Computed values

| Compound | Symmetry | Case | Theory | Remark | Result |
|---|---|---|---|---|---|
| WSi2 | I4/mmm | interstitial W | r2SCAN + dilute-defect thermodynamics | not checked against measurements; a host atom left its site as it relaxed; may not be converged with the cell's size | effective defect formation energy in the stoichiometric compound at low temperature 9.91 eV |
| a single Cu adatom on one layer of pseudomorphic Ag on Pt(111) | - | - | transition-state theory on r2SCAN+rVV10 with PBEsol's prefactor | not checked against measurements; the slab's magnetism may be an artefact; the added element's arrangement is assumed | site-to-site jump frequency per path along the easiest direction at 25 °C 9.1e+10 s⁻¹ |